Simulation summary

an O vacancy near the interface of orthorhombic Hf0.5Zr0.5O2(100) on amorphous SiO2, 0.3 Å into the orthorhombic Hf0.5Zr0.5O2 from interface 1, total charge 0, reaction: the O vacancy + H2 → 2 H on its cations / RPBE + transition-state theory with a kT/h prefactor (remark: one path at one site in one model; the bonds that change differ from those named; the reactants have a lower arrangement; not checked against measurements) / log10(kf/s⁻¹) with zero-point energy correction at 125 °C 0.4 / log10(kf/s⁻¹) with zero-point energy correction at 400 °C 5.7
clean Si(001)-2×1, with its top two layers of Ge, reaction SiH4(g) → SiH3* + H* (dissociative adsorption) at the two atoms of one dimer (bare Ge and bare Ge), 2.36 nm² cell / rev-vdW-DF2//r²SCAN+rVV10 (remark: not checked against measurements) / precursor-state adsorption energy before reaction (negative = bound) -0.28 eV / reaction energy relative to the separated reactants -1.16 eV
metathesis reaction IrF6 + SiCl4 → IrClF5 + SiCl3F in the gas phase / ωB97X-D3(BJ) / newly formed Ir–Cl bond distance in product 1 2.19 Å / Mayer bond order of the first product's new iridium–chlorine bond 1.17 / Hirshfeld atomic charge of iridium in product 1 0.78 e / Si-F distance (new bond, second product) 1.58 Å / Mayer bond order of the second product's new silicon–fluorine bond 1.18 / Hirshfeld partial charge q(Si) in the second product 0.42 e
bare Si(100), with buckled dimers (p(2×2)), C atom (bonded to 2 H and C, and to Si of the surface; one of 2 alike) of intact adsorbed C2H4, coverage 0.85 per nm² / r²SCAN on r²SCAN+rVV10 geometries / C Bader charge (ground state) -0.68 e / net Bader charge of the core-ionized carbon atom, core-hole charge included -1.33 e / change in adsorbate Bader electron population from the ground state to the core-hole state (overestimates electron transfer) 0.40 / full span of initial-state C 1s XPS shifts within the set of like atoms (highest − lowest) 0.11 eV
4H-SiC, N_C-F_C associate, 4H polytype, charge +1, spin 1/2, on the hexagonal site of C and the quasi-cubic site of C, about C1 symmetry, nucleus: N with 4 Si at 1.83 to 1.94 Å, part of the defect, 3.95 Å from the atom with the most spin / HSE06 (remark: this charge is never the stable one) / smallest-magnitude principal value of the ¹⁴N hyperfine tensor -0.07 MHz / intermediate-magnitude principal value of the ¹⁴N hyperfine tensor 0.10 MHz / largest-magnitude principal value of the ¹⁴N hyperfine tensor 0.29 MHz / core-polarization contribution to the ¹⁴N isotropic hyperfine coupling constant -0.09 MHz
Cu (space group Fm-3m), pair of boron and hydrogen interstitials, supercell: 108 sites, separation: 2.73 Å, shared host neighbors: 2, Cu neighbors: 6 for B, 6 for H / RPBE on rescaled r²SCAN geometries (remark: not checked against measurements; the lone B has another site of nearly the same energy) / Eb (positive if bound) -0.038 eV
amorphous form of InGaZnO4, O atom (neighbours Ga at 1.82 Å (which has 3 O), Ga at 1.85 Å (4 O), Zn at 1.97 Å (4 O); 2.85 Å from the defect) at an O vacancy (charge +1; the missing O was bonded to 1 In, 1 Ga and 1 Zn; nearest metals Ga at 1.7 Å, Zn at 2.1 Å, In at 2.4 Å, Zn at 3.0 Å and Ga at 3.5 Å) / HSE06 on r²SCAN geometries (remark: not checked against measurements; a learned potential made the glass; this form is never the stable one in HSE06) / oxygen-17 isotropic hyperfine coupling (HFC) -40.7 MHz / smallest-magnitude principal value of the ¹⁷O hyperfine tensor -30.7 MHz / intermediate-magnitude principal value of the ¹⁷O hyperfine tensor -31.3 MHz / largest-magnitude principal value of the ¹⁷O hyperfine tensor -60.0 MHz
bixbyite In2O3, O_i-Ga_In associate, charge 0, on the In site with 6 O at 2.13 to 2.23 Å, atom: In with 7 O at 2.15 to 2.27 Å, 2.3 Å from the defect / r²SCAN ΔSCF (remark: such values missed their lab check, which had only other elements) / indium 3d core-electron binding energy minus its value at the same site in the defect-free lattice 0.02 eV / In 3d core-level binding energy shift relative to the average over In sites in the perfect crystal 0.03 eV / initial-state contribution to the In 3d core-level shift relative to the same site in the perfect crystal -0.03 eV / final-state term of the In 3d CLS (referenced to the equivalent site in the defect-free bulk) 0.05 eV
the aqueous cleavage of the Si-N bond of Si(NH2)(OH)2-N(SiH3)2 (a cluster model of silicon nitride) by HF with H3O⁺, 3 further explicit waters, etchant at 1 mol/L, its parts already together, associative path / B3LYP-D4/C-PCM (remark: this method missed its lab check; probably overstates the barrier, as another protonated group would leave first; ωB97M-V's Si-N barriers are far below those from measured etch rates) / ΔG at 25 °C from the lower to the upper of the two points defining the ωB97M-V barrier 24.6 kJ/mol
Si3H8 adsorbed on Si-terminated CoSi2(111) with 16.1 × 10¹⁴ atoms/cm² of predeposited Si, surface cell area 1.12 nm² / rev-vdW-DF2 / intra-adsorbate Si–H bond length 1.50 Å / Si-Si bond length of the adsorbed species 2.35 Å
m-HfO2, V_O-F_O associate, charge -2, spin 1/2, on the O site with 4 Hf at a mean 2.20 Å and the O site with 3 Hf at a mean 2.08 Å, about C1 symmetry, nucleus: O with 3 Hf at 2.02 to 2.11 Å, 3.63 Å from the atom with the most spin / r²SCAN on HSE06 geometries / ¹⁷O nuclear quadrupole coupling e²Qq/h 0.85 MHz / Voronoi atomic spin population ρ 0.040 electrons
ScSi (space group Cmcm), N_i center / PBEsol (remark: not checked against measurements) / formation energy relative to the most stable N site in the extreme Sc-rich limit, where a native defect has zero formation energy 0.70 eV / formation energy relative to the most stable N site in the extreme Si-rich limit, where a native defect has zero formation energy 0.00 eV / defect formation energy relative to the lowest-energy N site, with chemical potentials halfway between their extremes 0.00 eV